Calculated properties

ωB97X-D3(BJ) run on HfH2Cl2 + H2 → HfH3Cl + HCl (gas-phase protonolysis) finished: Hf–Cl bond distance (reacting bond, first reactant) = 2.32 angstrom, Hf–Cl Mayer bond order in the first reactant (reacting bond) = 1.15, first reactant's Hirshfeld charge on hafnium = 0.69 e, H-H bond length (reacting bond, second reactant) = 0.76 angstrom, H–H Mayer BO (reacting bond of reactant 2) = 1.00